Hf2 Rh1 Ti3 [R-3m], neutral titanium vacancy, 24-atom cell, from the pure elements by PET-OMAD-S (machine-learned potential) → formation energy 1.69 eV
Al1 Ir1 La1 [Pnma], neutral iridium vacancy, 24-atom cell, from the pure elements by r²SCAN+SOC (remark: doubtful: it includes the strain energy of another functional's geometry) → formation energy 2.09 eV
Be12Mo [I4/mmm], neutral Be vacancy (14-fold site), 52-atom cell, Mo-rich by SevenNet-0 (machine-learned potential) → formation energy 0.65 eV
Cd4 Hg3 Se1 Te6 [P1], neutral tellurium vacancy (site 3 of 6), 28-atom cell, from the pure elements by DFT (LDA) (remark: doubtful: it includes the strain energy of another functional's geometry) → formation energy 3.08 eV
MgTe [Imm2], neutral O interstitial, under +0.5% of biaxial strain in the (110) plane, 32-atom cell, Mg-rich by SevenNet-l3i5 (machine-learned potential) → formation energy -2.68 eV
Ba3Rh2BiO9 [P-3m1], neutral Ba vacancy (site 2 of 2), 30-atom cell, from the pure elements by DFT-HSE06 (remark: doubtful: it includes the strain energy of another functional's geometry) → formation energy 8.44 eV
Ca1 Co4 La1 [F-43m], neutral lanthanum vacancy, 24-atom cell, from the pure elements by r²SCAN+rVV10 → formation energy 1.17 eV
Cu2 Mg1 Zn4 [I4/mmm], neutral zinc vacancy, 28-atom cell, from the pure elements by r²SCAN+D3(BJ)-ATM → formation energy 0.52 eV
Cs2Ni3S4 [Fmmm], neutral S-on-Ni antisite (site 2 of 2), 36-atom cell, from the pure elements by DFT-PBEsol → formation energy 1.93 eV
Hf2Pd [Fd-3m], neutral Hf vacancy (6-fold site), 24-atom cell, Pd-rich by r²SCAN+SOC → formation energy 2.07 eV
ordered Cs0.5Rb0.5C [Pnma], neutral carbon vacancy, 32-atom cell, from the pure elements by DFT-r2SCAN → formation energy 3.49 eV
MgZn2S2Se [Cm], neutral Mg vacancy, 36-atom cell, from the pure elements by DFT (LDA) (remark: doubtful: it includes the strain energy of another functional's geometry) → formation energy 5.64 eV
Hf3Zr2CN4 [R3m], neutral C-on-N antisite (site 2 of 4), 30-atom cell, from the pure elements by DFT-HSE06 (remark: doubtful: it includes the strain energy of another functional's geometry) → formation energy 1.32 eV
MgY2S4 [Cmc21], neutral Y vacancy (6-fold site), 28-atom cell, from the pure elements by DFT-r2SCAN (remark: doubtful: it includes the strain energy of another functional's geometry) → formation energy 9.74 eV
ordered In0.375Ga0.625As [Pm], neutral indium vacancy (site 1 of 3), 32-atom cell, from the pure elements by PET-OMAD-S+D3(BJ) (machine-learned potential) → formation energy 2.78 eV
Ga3Al5As8 [Pm], neutral As vacancy (site 5 of 8), 64-atom cell, from the pure elements by DFT-r2SCAN → formation energy 4.46 eV
Sn2Si4CGe5 [R3], neutral O interstitial, 24-atom cell, from the pure elements by DFT-HSE06 (remark: doubtful: it includes the strain energy of another functional's geometry) → formation energy -2.89 eV
Mo2 Pt1 Ti3 [P4/mmm], neutral platinum-on-molybdenum antisite, 24-atom cell, from the pure elements by DFT-HSE06 (remark: doubtful: it includes the strain energy of another functional's geometry) → formation energy -3.08 eV
Ag1 In1 Pd2 Sc4 [R-3m], neutral scandium-on-indium antisite, 32-atom cell, from the pure elements by OFR2 (remark: doubtful: it includes the strain energy of another functional's geometry) → formation energy 1.68 eV
Hf1 Mn3 Pt12 [P4/mmm], neutral platinum vacancy (site 3 of 5), 32-atom cell, from the pure elements by DFT-r2SCAN → formation energy 1.97 eV
Cd4 S3 Sn1 Te2 [Cm], neutral cadmium vacancy (site 2 of 4), 30-atom cell, from the pure elements by DFT-r2SCAN → formation energy 1.02 eV
SrMnP [P4/nmm], neutral Sr vacancy, 24-atom cell, from the pure elements by DFT-r2SCAN (remark: doubtful: it includes the strain energy of another functional's geometry) → formation energy 1.92 eV
Hg2 Te7 Zn5 [I-4m2], neutral tellurium self-interstitial, 28-atom cell, from the pure elements by DFT-HSE06 (remark: doubtful: it includes the strain energy of another functional's geometry) → formation energy 1.64 eV
Cu1 Ga1 Mg3 Y3 Zn1 [P3], neutral gallium self-interstitial, 27-atom cell, from the pure elements by DFT-PBEsol → formation energy 0.33 eV
Ag2 Pd3 Y3 [P6_3/mcm], neutral yttrium-on-palladium antisite, 32-atom cell, from the pure elements by DFT-r2SCAN → formation energy 2.05 eV
Pu1 Rh3 [Pm-3m], neutral plutonium vacancy, 32-atom cell, Pu-rich by DFT-PBEsol (remark: doubtful: the cells may be in different spin or electronic states, so their differences needn't come from the stated change) → formation energy -3.90 eV
Hg1 S2 Se1 Zn2 [R3m], neutral sulfur self-interstitial, 24-atom cell, from the pure elements by vdW-DF-C09 (remark: doubtful: it includes the strain energy of another functional's geometry) → formation energy 2.27 eV
K2YBiS4 [P2/m], neutral K vacancy (site 2 of 2), 32-atom cell, from the pure elements by DFT-PBEsol → formation energy 3.27 eV
ordered Mg0.125Zn0.875O [I-42m], neutral interstitial lithium atom, 32-atom cell, from the pure elements by SevenNet-l3i5 (machine-learned potential) → formation energy -0.62 eV
PbBi3Fe3TiO12 [P1], neutral O vacancy (site 10 of 12), 40-atom cell, from the pure elements by DFT-HSE06 (remark: not the ground state; doubtful: it includes the strain energy of another functional's geometry) → formation energy 4.45 eV
C1 La6 O5 [C2/m], neutral lanthanum vacancy (site 1 of 2), 36-atom cell, from the pure elements by DFT-HSE06 (remark: doubtful: it includes the strain energy of another functional's geometry) → formation energy 2.28 eV
As1 Ga2 In1 N2 [P3m1], neutral gallium vacancy (next to 4 As), 48-atom cell, from the pure elements by DFT-r2SCAN (remark: doubtful) → formation energy 0.27 eV